First-principles data

* CsVMo₂O₈, (101̄0)-oriented film, ≈15-Å-thick layer: HISS maximum site-projected spin moment 1.575 μ_B